Simulation summary

DFT (r2SCAN) predicts that YCuMgSe3 in Cmcm has an electron mass (along a) of 0.37 m_e, an electron mass (along c) of 2.0 m_e and an electron mass (along b) of 2.5 m_e.